First-principles data

Calculations on the reaction Mo(CO)6 → Mo(CO)5* + CO at a full inhibitor layer of HCOOH (bound by HCOOH + OH* → CHO2* + H2O; 4.5 per nm²), less one molecule per cell, on amorphous Al2O3 with 7.2 OH per 100 Å² of surface (1.11 nm² supercell) with r2SCAN+rVV10 (remark: one patch of a glass that a learned potential made; the slab has a lower form) yield a r‡(Mo–O) for the reacting atoms of 3.16 angstrom and a r‡(Mo–C) for the reacting atoms of 3.40 angstrom.
With CCSD(T)//ωB97X-D3(BJ), we obtain for the unimolecular gas-phase decomposition of Ir(CO)(PF3) to Ir(PF3) + CO (remark: not checked against measurements) a bond strength (BDE, 0 K) of 1.86 eV.
Calculations on [Zn(CN)(H2O)5]⁺ dissolved in water (octahedral, singlet, ligand bound by 1 C; ligand, in any protonation state: cyanide) with B3LYP-D4/C-PCM with no outer waters yield a harmonic frequency of the highest-energy normal mode of 3831 cm⁻¹.
Calculations on a surface Ir atom (bonded to 9 Ir, and to Cl of the adsorbate; level with the adsorbate-free surface's top heavy atom; one of 6 alike) beside the adsorbed product of the step SiH2Cl* → SiH2* + Cl* (earlier: SiH2Cl2 dissociates at its bond to Cl) on pristine Ir(111) (surface concentration Γ = 0.98 nm⁻²) with r2SCAN on r2SCAN+rVV10 geometries (remark: one H had left the Si atom beforehand, which the equation doesn't show; the product may have lower forms) yield an Ir Bader charge (ground state) of 0.06 e, a Bader charge of Ir with the core hole (hole charge included) of -0.10 e and a spread of the Ir 4f7/2 initial-state shifts across like atoms (highest minus lowest) of 0.11 eV.
With PBE0-D3(BJ)//ωB97X-D3(BJ), we obtain for the gas-phase ion-pair formation e⁻ + Sb(OMe)3 → Sb(OMe)2⁺ + OCH3⁻ + e⁻ (remark: not checked against measurements) a thermochemical threshold E_th(0 K) of 8.68 eV.
With CCSD(T)//ωB97X-D3(BJ), we obtain for the gas-phase dissociative electron attachment e⁻ + Te(OH)(OEt) → Te(OH)⁻ + OEt (remark: not checked against measurements; a structure keeps a stray imaginary mode) a thermochemical threshold E_th(0 K) of 0.65 eV.
With r2SCAN+rVV10//rev-vdW-DF2, we obtain for the surface step H2O* + F* ⟶ HF* + OH* on tetragonal WSi2(112) terminated by Si (remark: not checked against measurements) a ΔE_rxn (species adsorbed separately) of 0.68 eV.
With scalar-relativistic MP2, we obtain for an isolated pair of neutral Ti and Os atoms (lowest electronic state found, relative to the separate atoms) (remark: not checked against measurements) an E_int at R = 0.9 Å of 213.3 eV.
Calculations on gaseous Ru(NH3) (name: ammineruthenium) with PBE0-D3(BJ)//ωB97X-D3(BJ) (remark: the singlet is spin-contaminated, so the true gap may differ much; a ground state's spin is unsure) yield an electronic energy of the singlet state with respect to the quintet state of 0.55 eV.
With r2SCAN+rVV10, we obtain for wurtzite GaN with Yb on 8.33% of the cation sites (stress-free, one quasi-random Ga44Yb4N48 cell) an average Bader charge of Ga of 1.66 e, an average Bader charge of Yb of 1.94 e and an average Bader charge of N of -1.68 e.
Calculations on the reactant complex of the gas-phase protolysis Rh(acac)(cod) + HCl → Rh(cod)Cl + Hacac (singlet; Hacac: acetylacetone (enol), acac: acetylacetonate, cod: 1,5-cyclooctadiene) with ωB97X-D3(BJ) yield a hydrogen–oxygen distance for the bond that the reaction forms of 1.70 angstrom and a Mayer bond order for the hydrogen–oxygen bond established in the course of the reaction of 0.07.
Calculations on a shorted capacitor of wurtzite ZnO (0001) between Al(111) electrodes (8 cation planes thick, fcc Al strained to fit the film, single domain) with r2SCAN+rVV10 (remark: not checked against measurements; an electrode reconstructed; an interface reacted; sensitive to the k-mesh; carriers spilled into the film in r2SCAN+rVV10, so barriers and fields reflect a pinned band edge, not the interface) yield an out-of-plane E-field in the film (negative if depolarizing) of 0.7 MV/cm.